DFT results

With HSE06 hybrid DFT, we obtain for SrAc₂S₂H₄ (I4/mmm) a calculated band gap of 2.24 eV.
Calculations on Y3N2 (R-3m) with HSE06 hybrid DFT yield a calculated band gap of 0.00 eV.
Calculations on Y₃Ni₂AuIn₃ (P6̄2m) with HSE06 hybrid DFT yield a calculated band gap of 0.00 eV.
With HSE06 hybrid DFT, we obtain for the (112̄0) face of Ru₂CoNi (R3̄m) (film 3.9 angstroms in thickness) a calculated band gap of 0.00 eV.